[B3LYP-D4/C-PCM with no outer waters] [Cr(C2H4O7P2)(H2O)4]⁻(aq), octahedral, quartet, ligand bound by 2 phosphoryl O, protonated at alcohol O; ligand, in any protonation state: 1-hydroxyethane-1,1-diphosphonate: bond length from Cr to the ligand's phosphoryl O = 1.916 Å, shortest Cr–OH2 bond length = 2.019 Å, longest Cr–O(H2O) bond = 2.075 Å